Computed values

Formula	Symmetry	System	Functional	Remark	Result
ordered Hf₀.₅Zr₀.₅O₂	Pc	Cr_Hf, spin magnetic moments of 3 and 4 μB in charge states -1 and -2, respectively	DFT-r2SCAN	the host also self-traps holes; from an extrapolated curve; such barriers missed their lab check, and real ones can be far lower	ΔEb for h⁺ capture (Marcus), initial charge state -2 1.46 eV
breaking of the silicon-silicon bond in SiF₃-SiH₂OH (a molecular model of silicon) by the F⁻ ion in water	-	3 additional explicit water molecules, 1 M etchant, associative mechanism	ωB97M-V/SMD//B3LYP-D4	this method missed its lab check	maximum Gibbs energy rise from the reactants or any minimum to a later transition state at 25 °C 79.8 kJ/mol; log10 k (Eyring, per bond, k in s⁻¹, 25 °C, 1 M etchant) -1.2; log_10 of the per-bond second-order Eyring rate constant (M⁻¹ s⁻¹) at 25 °C in the dilute limit 4.4
amorphous In-Ga-O with In:Ga = 2:1	-	In atom (bonded to 5 O and 1 H; to 6 O without the defect; 2.08 Å from the defect) at an O vacancy holding two H (charge +2; as one H on metal and a hydroxyl; the missing O was bonded to 2 In and 1 Ga; nearest metals Ga at 1.9 Å, In at 2.2 Å, In at 2.2 Å, In at 3.4 Å and In at 3.7 Å)	HSE06 on r²SCAN geometries	such values missed their lab check, which had only other elements; a learned potential made the glass	¹¹⁵In nuclear quadrupole coupling constant (C_Q) -215 MHz
a free-standing (100) film of 6 cation layers cut from monoclinic (P21/c) HfO2	-	with 1 × (3 O replaced by 2 N) on each face per 27 Å² cell	r²SCAN+rVV10	not checked against measurements	⟨dM–N⟩ for surface μ_4-N 2.10 Å; mean Bader charge qB of μ_4-N at the surface -1.66 e; ⟨dM–O⟩ for surface μ_2-O 2.01 Å; mean Bader charge qB of μ_2-O at the surface -1.29 e; ⟨dM–O⟩ for surface μ_4-O 2.22 Å; mean Bader charge qB of μ_4-O at the surface -1.38 e
amorphous Ga-Zn-O with Ga:Zn = 1:1	-	O atom (neighbours Ga at 1.84 Å (which has 4 O), Zn at 1.87 Å (3 O), Zn at 1.91 Å (4 O); 3.13 Å from the defect) at an O vacancy holding one H (charge +1; as H on metal; the missing O was bonded to 1 Ga and 2 Zn; nearest metals Ga at 1.7 Å, Zn at 2.0 Å, Zn at 2.2 Å, Zn at 2.9 Å and Zn at 3.8 Å)	LAK on r²SCAN geometries	such values missed their lab check; a learned potential made the glass	¹⁷O quadrupolar coupling constant C_Q 4.72 MHz; η (EFG) 0.86
bare Pd(111) slab	-	surface Pd atom (bonded to H and 9 Pd; level with the adsorbate-free surface's top heavy atom; one of 3 alike) beside the adsorbed product of the step SiH4 → SiH3* + H*, adsorption density 0.95 nm⁻²	PBEsol ΔSCF on r²SCAN+rVV10 geometries	its lab check passed, but had no case like this; the product may have lower forms	Pd 3d5/2 core-level binding energy (CLBE, Fermi-level reference, aligned to one measured peak) 334.97 eV; XPS chemical shift of Pd 3d5/2 from the substrate component -0.11 eV
amorphous In-Zn-O with In:Zn = 1:1	-	Zn atom (bonded to 4 O; 3.60 Å from the defect) at interstitial H (charge +1; as a hydroxyl; nearest metals Zn at 2.3 Å, Zn at 2.3 Å, Zn at 2.6 Å, Zn at 2.9 Å and In at 3.0 Å)	HSE06 on r²SCAN geometries	such values missed their lab check; a learned potential made the glass	⁶⁷Zn C_Q 27.1 MHz
splitting of the Hf–N bond of HfF₃-NH₂ (a molecular model of the oxidised surface of hafnium nitride) on reaction with HF in water	-	3 extra explicit H2O, [etchant] = 1 M, incoming ligand coordinates to the metal first	PBE0-D3(BJ)/SMD//B3LYP-D4	this method missed its lab check; includes the metal's uptake of water; the metal may hold too few waters	Gibbs free energy of the reactant complex relative to the separated reactants at 25 °C -146.1 kJ/mol; Gibbs free energy of the first transition state (Hf-F bond formation and H transfer) relative to the separated reactants at 25 °C -93.5 kJ/mol; Gibbs free energy change from the separated reactants to the bond-intact intermediate bearing a new non-water ligand on the metal center at 25 °C -179.0 kJ/mol; Gibbs free energy of TS2 (Hf–N bond cleavage) relative to the separated reactants at 25 °C -127.5 kJ/mol; relative Gibbs energy of the post-reaction complex (25 °C, separated reactants as zero) -186.2 kJ/mol
wurtzite ZnO(101̄0) bearing 11.9 F per nm² after fluorination	-	surface Zn atom (bonded to 3 O, and to Cl of the adsorbate; 2.6 Å below the adsorbate-free surface's top heavy atom) beside reacted TiCl4 (split into Cl3Ti (on F, O and Zn) and Cl (on Zn)), adsorption density 0.75 nm⁻²	r²SCAN on r²SCAN+rVV10 geometries	the surface is metastable, as it has a lower form; other products may be lower	Bader charge on Zn in the ground state 1.25 e; final-state Bader charge of Zn, including the core-hole charge 1.82 e
amorphous In-Ga-Zn-O (In:Ga:Zn = 1:1:2)	-	In atom (bonded to 5 O at 2.07 to 2.20 Å), quenched structure 7, no defects	r²SCAN with semicore states	such values missed their lab check, which had only other elements; a learned potential made the glass	¹¹⁵In nuclear quadrupole coupling constant (C_Q) 152 MHz
ZnInGaO4	R3m	K on Zn's site	DD-RSH-CAM	the carriers may be the host's own; a charge may not be stable; the host's gap may be too wide; this method missed its lab check	ε(0/+1) − Ev 1.75 eV; donor ionization energy (0/+1) 2.74 eV
wurtzite AlN with Ca on 16.7% of the cation sites and Si on 16.7% of the cation sites	-	(0001) film at -2% biaxial strain, one quasi-random Al32Ca8Si8N48 cell, uniform polarization reversal through the layered hexagonal structure	DFT-PBEsol	not checked against measurements	activation barrier for ferroelectric switching 547.1 meV per formula unit; total energy change on polarization reversal with the dopant configuration frozen -9.5 meV per formula unit; switched charge density along c divided by two (Ps) 136.1 μC cm⁻²
a free-standing (001) film of 6 cation layers cut from polar orthorhombic (Pca21) Hf0.5Zr0.5O2	-	polar axis c, Hf and Zr in alternate planes, 1×2 cell, with 2 × (OH⁻ added on the positive face and H⁺ added on the negative face), doped with 2 Sc for Hf and 1 O vacancy per 53 Å² cell, dopants in the middle layers	one-shot HSE06 on r²SCAN+rVV10 orbitals and geometries	not checked against measurements; includes a rearrangement of a face	solution energy of Sc taking up bixbyite Sc₂O₃ and giving off monoclinic HfO₂ 0.100 eV per Sc
amorphous Ga-Zn oxide (Ga:Zn = 1:2)	-	Zn atom (bonded to 4 O; 3.32 Å from the defect) at an O vacancy (charge +2; the missing O was bonded to 4 Zn; nearest metals Zn at 1.9 Å, Zn at 2.1 Å, Zn at 2.4 Å, Zn at 3.0 Å and Zn at 3.3 Å)	DFT-r2SCAN	such values missed their lab check; a learned potential made the glass	⁶⁷Zn C_Q -18.6 MHz; η (EFG) 0.77
WC	P-6m2	Hf migration by the vacancy mechanism, on W's site, paired with a vacancy of W	PBEsol on r²SCAN geometries	not checked against measurements; activation energies built on it missed their lab check	barrier to migration parallel to the (001) plane 4.02 eV; Em (3D), upper bound 4.06 eV; highest saddle-point energy for solute jumps, relative to the most stable solute–vacancy pair 2.25 eV
bare (001) face of tetragonal W₂N adopting the β-Mo₂N structure	-	ordered monolayer of the thiol C10H5F17S (R-SH → RS* + ½ H2, R = 1H,1H,2H,2H-perfluorodecyl), 3.64 molecules/nm², 2 per cell	optB88-vdW on rev-vdW-DF2 geometries	this kind of calculation missed its lab check; such changes were mostly too negative; noisy by about 0.05 eV	change in work function after coating (Δφ) 0.21 eV
gallium monoarsenide (GaAs)	-	V_As-Sn_Ga complex, charge +2, atom: As with 3 Ga at 2.44 to 2.48 Å and 1 Sn at 2.70 Å, 2.7 Å from the defect	DFT-r2SCAN	-	ground-state Bader charge of As -0.67 e; defect-induced change in the Bader charge on arsenic 0.00 e
cubic iridium (Ir)	Fm3̄m	Re randomly substituted for Ir, defect-to-lattice-site ratio 12.0:100	DFT-PBEsol	-	atomic RMSD from ideal lattice sites 0.03 Å; largest principal lattice strain in any cell vs. the perfect crystal at the same volume (±2 points) 0.1 %
amorphous In-Ga-Zn oxide (In:Ga:Zn = 2:1:3)	-	Zn atom (bonded to 4 O; 3.46 Å from the defect) at an O vacancy holding one H (charge +1; as H on metal; the missing O was bonded to 1 In, 1 Ga and 2 Zn; nearest metals Zn at 1.8 Å, Zn at 1.9 Å, In at 2.2 Å, Ga at 2.3 Å and Zn at 3.4 Å)	LAK on r²SCAN geometries	such values missed their lab check; a learned potential made the glass	⁶⁷Zn C_Q 24.4 MHz
elementary step AlCl₃* → AlCl₂* + Cl* on the Al termination of RuAl(100) at 13.0 nm⁻² F precoverage	-	lateral cell area: 1.07 nm²	r²SCAN+rVV10//rev-vdW-DF2	the same calculation in rev-vdW-DF2 missed its lab check on clean surfaces' barriers; the barrier may be too high, as the path starts above the reactants' lowest state; the saddle has no imaginary mode on a rigid slab; the surface itself rearranges; the layer rearranges into a higher form than its reference, and a lower one may exist; any barrier to entering the layer is left out	ETS relative to the gas-phase reactant -1.54 eV
the reaction H2O* → OH* + H* on Si/Ti-terminated Ti5Si3(0001)	-	-	r²SCAN+rVV10//rev-vdW-DF2	the same calculation in rev-vdW-DF2 missed its lab check; run without spin, with rev-vdW-DF2's change with spin added; the program warned about an electronic state	activation energy from the adsorbed reactant 0.29 eV; ETS relative to the gas-phase reactant -0.74 eV
amorphous Ga2O3	-	O atom (neighbours Ga at 1.81 Å (which has 4 O), Ga at 1.84 Å (4 O), Ga at 1.95 Å (4 O)), defect-free, quenched sample 7, 1 eV broadening, energy scale calibrated to ZnO's measured peak	LAK with a full core hole on r²SCAN geometries	not checked against measurements; a learned potential made the glass	absolute height of the 1st of 3 peaks in the oxygen K-edge absorption spectrum 1.05 Mb; σ_abs at O K-edge peak 2 of 3 1.13 Mb; peak absorption cross section σ_peak at the oxygen K edge (3rd peak out of 3) 0.97 Mb
shorted metal-ferroelectric-metal structure of Pca2_1 Hf₀.₅Zr₀.₅O₂(001) with Mo(110) as top and bottom electrodes	-	8 cation planes thick, ordered alloy, bcc Mo strained to fit the film, abrupt single-domain model, polarization counted from cubic fluorite, with 1/2 O removed and 1/2 F added for each outermost cation at its top interface, polarized toward the top interface	PBEsol on r²SCAN+rVV10 geometries	not checked against measurements	top-contact Schottky barrier for electrons minus that of the stoichiometric contact 0.12 eV
amorphous In-Ga-Zn oxide (In:Ga:Zn = 1:1:4)	-	Zn atom (with a share of the trapped electrons; neighbours O at 2.03, 2.14, 2.21 and 2.49 Å; nearest metal Zn at 2.58 Å; 1.62 Å from the defect) at an O vacancy (charge 0; the missing O was bonded to 3 Zn; nearest metals Zn at 1.6 Å, Zn at 1.7 Å, Zn at 2.1 Å, Zn at 3.0 Å and Zn at 3.0 Å)	DFT-r2SCAN	not checked against measurements; a learned potential made the glass; with the core hole its sign may differ	Zn 1s binding energy shift without final-state effects, relative to the Zn average in the defect-free film 0.53 eV; initial-state chemical shift of the Zn 1s XPS binding energy from the same atom's defect-free value 0.85 eV